amorphous HfO2 with 6.7 OH per nm², reaction OH* + Hacac → acac* + H2O (Hacac = acetylacetone (enol)), 1.19 nm² cell, gas at 10 Pa by transition-state theory on r²SCAN+rVV10 (remark: this method missed its lab check on sticking probabilities; one patch of a glass that a learned potential made) -> Arrhenius activation energy of the reaction from the adsorbed state at 250 °C 0.34 eV, log10 of the first-order pre-exponential factor for reaction of the adsorbed species in s⁻¹ at 250 °C 12.8, decadic logarithm of the rate coefficient in s⁻¹ for reaction out of the adsorbed state at 250 °C 9.5, log10 kr (reverse reaction, kr in s⁻¹) at 250 °C 10.5, base-10 logarithm of the reactive sticking coefficient, 250 °C 0.0
amorphous Al2O3 with 7.2 OH per nm², reaction [C5H9O2]* + Mo(CO)6 → [C5H9O2]Mo(CO)5* + CO at a full inhibitor layer of pivalic acid (bound by tBuCOOH + OH* → C5H9O2* + H2O; 3.6 per nm²), 1.11 nm² cell, gas at 10 Pa by transition-state theory on rev-vdW-DF2//r²SCAN+rVV10 (remark: not checked against measurements; one patch of a glass that a learned potential made; the slab has a lower form; with estimated vibrations) -> Arrhenius activation energy of the reaction from the adsorbed state at 250 °C 1.90 eV, decadic logarithm of the rate coefficient in s⁻¹ for reaction out of the adsorbed state at 250 °C -6.1, log10 kr (reverse reaction, kr in s⁻¹) at 250 °C 9.1, base-10 logarithm of the reactive sticking coefficient, 250 °C -20.6
clean Ru(0001) surface, reaction RuCpEt(CO)2 → C9H9O2Ru* + H* (by C-H scission; RuCpEt(CO)2 = dicarbonyl(cyclopentadienyl)(ethyl)ruthenium), 1.01 nm² cell, gas at 10 Pa by transition-state theory on optB88-vdW//r²SCAN+rVV10 (remark: r2SCAN+rVV10 missed its lab check on sticking probabilities; a lower path may exist; with estimated vibrations) -> Arrhenius activation energy of the reaction from the adsorbed state at 250 °C 0.19 eV, decadic logarithm of the rate coefficient in s⁻¹ for reaction out of the adsorbed state at 250 °C 11.1, log10 kr (reverse reaction, kr in s⁻¹) at 250 °C 7.1, base-10 logarithm of the reactive sticking coefficient, 250 °C 0.0
amorphous SiO2 with 4.1 OH per nm², reaction [C2F3O2]* + Ru(tmm)(CO)3 → [C2F3O2]Ru(tmm)(CO)2* + CO (Ru(tmm)(CO)3 = tricarbonyl(trimethylenemethane)ruthenium) at a full inhibitor layer of CF3COOH (bound by CF3COOH + OH* → C2O2F3* + H2O; 3.4 per nm²), 1.45 nm² cell, gas at 10 Pa by transition-state theory on rev-vdW-DF2//r²SCAN+rVV10 (remark: not checked against measurements; an unconfirmed saddle; one patch of a glass that a learned potential made; the slab has a lower form; with estimated vibrations) -> Arrhenius activation energy of the reaction from the adsorbed state at 250 °C 1.83 eV, decadic logarithm of the rate coefficient in s⁻¹ for reaction out of the adsorbed state at 250 °C -5.7, log10 kr (reverse reaction, kr in s⁻¹) at 250 °C 7.9, base-10 logarithm of the reactive sticking coefficient, 250 °C -19.5